{"compound": "low-density a-InGaZnO4 (ρ = 5.24 g/cm³)", "system": "Ga atom (with a share of the trapped electrons; neighbours O at 1.91, 1.92 and 1.92 Å; nearest metal Zn at 2.51 Å; 1.6 Å from the defect) at an O vacancy (charge 0; the missing O was bonded to 1 Ga and 3 Zn; nearest metals Ga at 1.6 Å, Zn at 1.7 Å, Zn at 2.5 Å, Zn at 2.6 Å and Zn at 3.7 Å)", "method": "DFT (r2SCAN)", "remark": "a learned potential made the glass", "increase in s-electron count within the atomic sphere relative to the same atom without the defect": 0.12}